With DFT-PBEsol, we obtain for Ti2Mo5 (space group C2/m, no. 12) a volume of 15.3 Å³/atom.

Calculations on CuAg2PCl6 (space group R3, no. 146) with r²SCAN+D3(BJ) yield a volume of 30.8 Å³/atom.

Calculations on ScNbCN (space group P-6m2, no. 187) with vdW-DF3-opt2 yield a formation energy from the elements of -1.25 eV per atom.

Calculations on PtAu2Ni4 (space group Cmmm, no. 65) with DFT-PBEsol yield a ρ of 14.60 g cm⁻³, a mean distance to the closest neighbouring atom of 2.531 Å, a length of lattice vector a of 3.446 Å, a lattice parameter b of 20.39 Å, a unit cell dimension c of 2.667 Å and an average Ni-site bond length (first coordination sphere) of 2.574 Å.